{"compound": "Ba3Cr2O8", "space_group": "C2/c", "method": "r2SCAN+U", "incompressibility [GPa]": 78}
{"compound": "Te8S", "space_group": "C2", "method": "r²SCAN", "incompressibility [GPa]": 16}
{"compound": "HgTaHS2", "space_group": "P-6m2", "method": "r2SCAN+rVV10", "incompressibility [GPa]": 48}
{"compound": "Pt2Te3", "space_group": "R-3m", "method": "r2SCAN+rVV10", "incompressibility [GPa]": 64}
{"compound": "Au7InGa3Rh3O14", "space_group": "R3", "method": "r²SCAN", "incompressibility [GPa]": 175}
{"compound": "Na2Li2NbO4", "space_group": "P2/c", "method": "r²SCAN", "incompressibility [GPa]": 62}
{"compound": "Hf2(CN2)N2", "space_group": "P-3m1", "method": "r²SCAN", "incompressibility [GPa]": 179}
{"compound": "Re4Al3", "space_group": "I4/mmm", "method": "r²SCAN", "incompressibility [GPa]": 252}
{"compound": "LiMoO3", "space_group": "R3c", "method": "r2SCAN+rVV10", "incompressibility [GPa]": 147}
{"compound": "Gd3PSe3", "space_group": "Pm-3m", "method": "r²SCAN", "incompressibility [GPa]": 72}
{"compound": "MnFeCo2", "space_group": "Fm-3m", "method": "r²SCAN", "incompressibility [GPa]": 203}
{"compound": "Ag5Zn3Al3", "space_group": "R3m", "method": "r²SCAN", "incompressibility [GPa]": 103}
{"compound": "KPrSnSe3", "space_group": "P3m1", "method": "r2SCAN+rVV10", "incompressibility [GPa]": 39}
{"compound": "Mg31ZnO32", "space_group": "Pm-3m", "method": "r²SCAN", "incompressibility [GPa]": 168}
{"compound": "Be4SiO6", "space_group": "C222", "method": "r²SCAN", "incompressibility [GPa]": 184}
{"compound": "MgZnTiGeN4", "space_group": "I-4", "method": "r²SCAN", "incompressibility [GPa]": 167}
{"compound": "Na2MgSi", "space_group": "P63/mmc", "method": "r2SCAN+rVV10", "incompressibility [GPa]": 32}
{"compound": "Li2Cu3Ag", "space_group": "R-3m", "method": "r²SCAN", "incompressibility [GPa]": 78}
{"compound": "Si3(BO3)4", "space_group": "I-43d", "method": "r²SCAN", "incompressibility [GPa]": 25}
{"compound": "Pd2PtZnAl2", "space_group": "Pmc21", "method": "r²SCAN", "incompressibility [GPa]": 176}
{"compound": "CuB3SeS3", "space_group": "C2/m", "method": "r²SCAN", "incompressibility [GPa]": 74}
{"compound": "V3(O2)F13", "space_group": "P-1", "method": "r2SCAN+U+rVV10", "incompressibility [GPa]": 12}
{"compound": "Au5Zn4Al", "space_group": "P4/mmm", "method": "r²SCAN", "incompressibility [GPa]": 137}
{"compound": "InSn2Te2Se", "space_group": "Imm2", "method": "r²SCAN", "incompressibility [GPa]": 33}
{"compound": "Ag2GaBO4", "space_group": "I-4", "method": "r²SCAN", "incompressibility [GPa]": 153}
{"compound": "Nd2YIn3O9", "space_group": "P63cm", "method": "r2SCAN+rVV10", "incompressibility [GPa]": 156}
{"compound": "SiC3", "space_group": "P42/nmc", "method": "r²SCAN", "incompressibility [GPa]": 145}
{"compound": "AlSiCN", "space_group": "P3m1", "method": "r2SCAN+rVV10", "incompressibility [GPa]": 219}
{"compound": "TaMo", "space_group": "Imma", "method": "r²SCAN", "incompressibility [GPa]": 238}
{"compound": "Pr2Co3Al9", "space_group": "Cmcm", "method": "r²SCAN", "incompressibility [GPa]": 112}
{"compound": "InAlSb2", "space_group": "P-4m2", "method": "r2SCAN+rVV10", "incompressibility [GPa]": 52}
{"compound": "Li2CuTaS4", "space_group": "P-42m", "method": "r²SCAN", "incompressibility [GPa]": 17}